First-principles data

CsRbNaScF₆ (F4̄3m, no. 216) by r2SCAN (remark: doubtful: it includes the strain energy of another functional's geometry) -> mixing energy relative to Rb₂NaScF₆ and Cs₂NaScF₆ in the Fm3̄m structure 3.988 meV atom⁻¹